Simulation summary

ordered Ag3In0.5Ga0.5 (#148)
functional: DFT-r2SCAN
unscreened Drude plasma energy: 6.20 eV
minimum unscreened plasma energy over polarizations: 5.91 eV
plasmonic figure of merit −ε′/ε″ at 633 nm: 1.4
percentage of solar radiation absorbed by an opaque slab: 23 %
daylight transmission at 10 nm thickness: 29 %
width of the hyperbolic region: 0.00 eV

Sc6SiSe2S3 (C2/m)
functional: DFT-r2SCAN
unscreened Drude plasma energy: 3.95 eV
minimum unscreened plasma energy over polarizations: 3.66 eV
energy of the lowest plasmon mode: 18.78 eV
percentage of solar radiation absorbed by an opaque slab: 51 %
daylight transmission at 10 nm thickness: 52 %
width of the hyperbolic region: 0.00 eV

La3Pd2Zn2Ge4 (#71)
functional: DFT-r2SCAN
unscreened Drude plasma energy: 2.69 eV
minimum unscreened plasma energy over polarizations: 1.79 eV
energy of the lowest plasmon mode: 13.21 eV
percentage of solar radiation absorbed by an opaque slab: 50 %
daylight transmission at 10 nm thickness: 24 %
width of the hyperbolic region: 0.00 eV

PtSbS (P213)
functional: DFT-r2SCAN
unscreened Drude plasma energy: 2.64 eV
energy of the lowest plasmon mode: 19.47 eV
percentage of solar radiation absorbed by an opaque slab: 53 %
daylight transmission at 10 nm thickness: 35 %
average interband contribution to Im(ε) in the 800–2500 nm range: 33

WCo3 (#221)
functional: DFT-r2SCAN
unscreened Drude plasma energy: 3.52 eV
energy of the lowest plasmon mode: 10.57 eV
percentage of solar radiation absorbed by an opaque slab: 34 %
daylight transmission at 10 nm thickness: 7 %
average interband contribution to Im(ε) in the 800–2500 nm range: 43

Nb5Pd2 (#139)
functional: DFT-r2SCAN
unscreened Drude plasma energy: 5.18 eV
minimum unscreened plasma energy over polarizations: 3.75 eV
energy of the lowest plasmon mode: 10.74 eV
plasmonic figure of merit −ε′/ε″ at 633 nm: 0.01
percentage of solar radiation absorbed by an opaque slab: 35 %
daylight transmission at 10 nm thickness: 17 %

NbV2B4 (Immm)
functional: DFT-r2SCAN
unscreened Drude plasma energy: 4.90 eV
minimum unscreened plasma energy over polarizations: 4.62 eV
plasmonic figure of merit −ε′/ε″ at 633 nm: 0.04
percentage of solar radiation absorbed by an opaque slab: 41 %
daylight transmission at 10 nm thickness: 24 %
average interband contribution to Im(ε) in the 800–2500 nm range: 36

La2Pd2Ge3 (#63)
functional: DFT-r2SCAN
unscreened Drude plasma energy: 2.32 eV
minimum unscreened plasma energy over polarizations: 1.76 eV
energy of the lowest plasmon mode: 13.62 eV
percentage of solar radiation absorbed by an opaque slab: 49 %
daylight transmission at 10 nm thickness: 23 %
width of the hyperbolic region: 0.00 eV

YNiCu (#187)
functional: DFT-r2SCAN
unscreened Drude plasma energy: 4.66 eV
minimum unscreened plasma energy over polarizations: 4.04 eV
energy of the lowest plasmon mode: 12.49 eV
plasmonic figure of merit −ε′/ε″ at 633 nm: 0.25
percentage of solar radiation absorbed by an opaque slab: 38 %
daylight transmission at 10 nm thickness: 24 %

HfZr2Au6 (#12)
functional: DFT-r2SCAN
unscreened Drude plasma energy: 3.24 eV
minimum unscreened plasma energy over polarizations: 2.88 eV
energy of the lowest plasmon mode: 12.18 eV
percentage of solar radiation absorbed by an opaque slab: 48 %
daylight transmission at 10 nm thickness: 23 %
width of the hyperbolic region: 0.00 eV

RuB (#71)
functional: DFT-r2SCAN
unscreened Drude plasma energy: 5.89 eV
minimum unscreened plasma energy over polarizations: 3.29 eV
energy of the lowest plasmon mode: 14.74 eV
percentage of solar radiation absorbed by an opaque slab: 46 %
daylight transmission at 10 nm thickness: 42 %
width of the hyperbolic region: 1.00 eV

MgNiIn (#11)
functional: DFT-r2SCAN
unscreened Drude plasma energy: 4.83 eV
minimum unscreened plasma energy over polarizations: 3.91 eV
energy of the lowest plasmon mode: 12.15 eV
plasmonic figure of merit −ε′/ε″ at 633 nm: 0.16
percentage of solar radiation absorbed by an opaque slab: 41 %
daylight transmission at 10 nm thickness: 32 %

W5Cr (#65)
functional: DFT-r2SCAN
unscreened Drude plasma energy: 5.83 eV
minimum unscreened plasma energy over polarizations: 5.70 eV
energy of the lowest plasmon mode: 10.65 eV
percentage of solar radiation absorbed by an opaque slab: 37 %
daylight transmission at 10 nm thickness: 17 %
width of the hyperbolic region: 0.00 eV

Y6Ru2Ga (#71)
functional: DFT-r2SCAN
unscreened Drude plasma energy: 1.60 eV
minimum unscreened plasma energy over polarizations: 1.52 eV
energy of the lowest plasmon mode: 12.58 eV
plasmonic figure of merit −ε′/ε″ at 633 nm: 0.05
percentage of solar radiation absorbed by an opaque slab: 43 %
daylight transmission at 10 nm thickness: 21 %

Sc6Os7Al16 (#225)
functional: DFT-r2SCAN
unscreened Drude plasma energy: 2.55 eV
energy of the lowest plasmon mode: 19.15 eV
plasmonic figure of merit −ε′/ε″ at 633 nm: 0.08
percentage of solar radiation absorbed by an opaque slab: 44 %
daylight transmission at 10 nm thickness: 33 %
average interband contribution to Im(ε) in the 800–2500 nm range: 39

Sc6Ir5Cu (#65)
functional: DFT-r2SCAN
unscreened Drude plasma energy: 3.75 eV
minimum unscreened plasma energy over polarizations: 3.24 eV
energy of the lowest plasmon mode: 12.89 eV
plasmonic figure of merit −ε′/ε″ at 633 nm: 0.53
percentage of solar radiation absorbed by an opaque slab: 39 %
daylight transmission at 10 nm thickness: 40 %